DFT results

Compound  Symmetry  Functional  Result
CsRb(NO3)2  C2/c  r2SCAN + spin-orbit coupling  spin splitting of the valence band 0.00 meV; valence-band spin-splitting coefficient α 0.00 eV Å; conduction-band spin splitting Δc 0.00 meV; linear spin-splitting coefficient of the conduction band 0.00 eV Å
TlSb3S5  P21/c, No. 14  r2SCAN + spin-orbit coupling  spin splitting of the valence band 0.00 meV; valence-band spin-splitting coefficient α 0.00 eV Å; conduction-band spin splitting Δc 0.00 meV; linear spin-splitting coefficient of the conduction band 0.00 eV Å
Cs2NaAsO4  P21/m  r2SCAN + spin-orbit coupling  spin splitting of the valence band 0.00 meV; valence-band spin-splitting coefficient α 0.00 eV Å; conduction-band spin splitting Δc 0.00 meV; linear spin-splitting coefficient of the conduction band 0.00 eV Å
HgIn2ZrBr6  R3, No. 146  r2SCAN + spin-orbit coupling  spin splitting of the valence band 52 meV; conduction-band spin splitting Δc 32 meV; linear spin-splitting coefficient of the conduction band 0.18 eV Å
P2Te3O11  P21/c  r2SCAN + spin-orbit coupling  spin splitting of the valence band 0.00 meV; valence-band spin-splitting coefficient α 0.00 eV Å; conduction-band spin splitting Δc 0.00 meV; linear spin-splitting coefficient of the conduction band 0.00 eV Å
SbAsSe3  P21/m, No. 11  r2SCAN + spin-orbit coupling  spin splitting of the valence band 0.00 meV; valence-band spin-splitting coefficient α 0.00 eV Å; conduction-band spin splitting Δc 0.00 meV; linear spin-splitting coefficient of the conduction band 0.00 eV Å
C12H17N3O7  P-1, No. 2  r2SCAN + spin-orbit coupling  spin splitting of the valence band 0.00 meV; valence-band spin-splitting coefficient α 0.00 eV Å; conduction-band spin splitting Δc 0.00 meV; linear spin-splitting coefficient of the conduction band 0.00 eV Å
Na3AlB4O9  P21/m, No. 11  r2SCAN + spin-orbit coupling  spin splitting of the valence band 0.00 meV; valence-band spin-splitting coefficient α 0.00 eV Å; conduction-band spin splitting Δc 0.00 meV; linear spin-splitting coefficient of the conduction band 0.00 eV Å
AgBi2SbO6  R3  r2SCAN + spin-orbit coupling  spin splitting of the valence band 32 meV; conduction-band spin splitting Δc 410 meV
FrK3S2  Pmc21, No. 26  r2SCAN + spin-orbit coupling  spin splitting of the valence band 3 meV; valence-band spin-splitting coefficient α 0.08 eV Å; conduction-band spin splitting Δc 0.00 meV
SrBiO3  R-3, No. 148  r2SCAN + spin-orbit coupling  spin splitting of the valence band 0.00 meV; valence-band spin-splitting coefficient α 0.00 eV Å; conduction-band spin splitting Δc 0.00 meV; linear spin-splitting coefficient of the conduction band 0.00 eV Å
Ca2BN2F  Pnma  r2SCAN + spin-orbit coupling  spin splitting of the valence band 0.00 meV; valence-band spin-splitting coefficient α 0.00 eV Å; conduction-band spin splitting Δc 0.00 meV; linear spin-splitting coefficient of the conduction band 0.00 eV Å
Y(HCO2)3  R3m  r2SCAN + spin-orbit coupling  spin splitting of the valence band 0.00 meV; conduction-band spin splitting Δc 0.00 meV
Na2ZnBr4  Pnma, No. 62  r2SCAN + spin-orbit coupling  spin splitting of the valence band 0.00 meV; valence-band spin-splitting coefficient α 0.00 eV Å; conduction-band spin splitting Δc 0.00 meV; linear spin-splitting coefficient of the conduction band 0.00 eV Å
C9H16ClNO5  P-1  r2SCAN + spin-orbit coupling  spin splitting of the valence band 0.00 meV; valence-band spin-splitting coefficient α 0.00 eV Å; conduction-band spin splitting Δc 0.00 meV; linear spin-splitting coefficient of the conduction band 0.00 eV Å
triclinic K2Mo4O13  -  r2SCAN + spin-orbit coupling  spin splitting of the valence band 0.00 meV; valence-band spin-splitting coefficient α 0.00 eV Å; conduction-band spin splitting Δc 0.00 meV; linear spin-splitting coefficient of the conduction band 0.00 eV Å